Ca<sub>2</sub>(HF)<sub>2</sub>(AsF<sub>6</sub>)(HF<sub>2</sub>)<sub>2</sub>F (P4<sub>3</sub>22, no. 95) by DFT-r2SCAN => hole mass (along c) 10 m_e
Ta<sub>4</sub>Co<sub>5</sub>As<sub>5</sub> (I-4, no. 82) by DFT-r2SCAN => hole mass (in the ab plane) 11 m_e, hole mass (along c) 3.1 m_e
RbSr2SbO5 (Immm) by DFT-r2SCAN => hole mass (along b) 1.7 m_e, hole mass (along c) 6.0 m_e, hole mass (along a) 15 m_e
HgP<sub>2</sub> (R3m, no. 160) by r2SCAN+rVV10 => hole mass (in the ab plane) 0.44 m_e, hole mass (along c) 3.5 m_e
Na5I4Cl (I4/mmm) by r2SCAN+rVV10 => hole mass (in the ab plane) 1.3 m_e
RbSbSeS (P-1, no. 2) by r2SCAN+rVV10 => hole mass (at 15° from [11−1]) 1.6 m_e, hole mass (at 11° from [1−10]) 3.7 m_e, hole mass (at 10° from [111]) 5.3 m_e
Sr<sub>2</sub>PbO<sub>4</sub> (Pbam, no. 55) by DFT-r2SCAN => hole mass (along b) 2.3 m_e, hole mass (along a) 3.9 m_e, hole mass (along c) 6.8 m_e
ordered PbSe<sub>0.25</sub>S<sub>0.75</sub> (Cmmm, no. 65) by r2SCAN+rVV10 => hole mass (along c) 0.15 m_e, hole mass (along a) 0.15 m_e, hole mass (along b) 0.18 m_e
SrLaCuS<sub>3</sub> (Pnma, no. 62) by DFT-r2SCAN => hole mass (along c) 0.68 m_e, hole mass (along a) 1.5 m_e, hole mass (along b) 1.6 m_e
C<sub>14</sub>H<sub>13</sub>NOS (P2<sub>1</sub>, no. 4) by r2SCAN+rVV10 => hole mass (at 2° from c) 6.1 m_e, hole mass (along b) 9.2 m_e
MnFeO(BO3) (Pnma) by r2SCAN+U => hole mass (along a) 0.92 m_e, hole mass (along b) 1.3 m_e, hole mass (along c) 18 m_e
Tl3Ac3US8 (No. 166) by r2SCAN+rVV10 => hole mass (in the ab plane) 2.1 m_e, hole mass (along c) 8.0 m_e